Formula, Space group, Method, Magnetic moment per atom [μ_B/atom], experiment
MnCu2Ba2O2Se2, I4/mmm, SCAN+rVV10, 0.55, -
L12 Ni3Co, Pm-3m, HISS, 1.03, "Ni3Co (Fm-3m): saturation moment per atom = 0.9 μB (extrapolated to 0 K and infinite field, magnetic induction)"